Sb2Se3 (antimony(III) selenide), 2D sheet / SCAN / E_vac − E_CBM: 4.47 eV
Au3Cu, (111) film, about 9 Å thick, with Hg for the outermost Au / DFT (PBE) / work function Φ: 4.37 eV
ordered Si0.5Ge0.5 (space group Iba2, orthorhombic) / GFN1-xTB (tight binding) / V/N: 21.3 Å³/atom
silver indium iodide (AgInI4) (space group P2/m, monoclinic), 2D sheet, 2 layers / hybrid DFT (HSE06) / E_vac − E_CBM: 4.81 eV
indium aluminum phosphide (InAl2P3) (space group Imm2, orthorhombic), (010)-oriented surface, 17.8 Å film / DFT (PBEsol) / E_vac − E_CBM: 4.58 eV
ZrTiN2 (space group R-3m), neutral Zr vacancy, 28-atom cell / DFT (PBE) / density of states within about 0.4 eV of the Fermi energy: 0.306 states/eV per atom
InAlN2 (space group P3m1), (11-20) surface, 6.7 Å film / DFT (r2SCAN) (remark: doubtful: it includes the strain energy of another functional's geometry) / E_surf: 1.53 J/m^2
hcp nickel (space group P6_3/mmc, hexagonal), (0001)-oriented surface, 6.0 Å film / DFT (r2SCAN) / work function Φ: 4.91 eV; vs experimental value: Ni (Fm-3m): work function 5.04 eV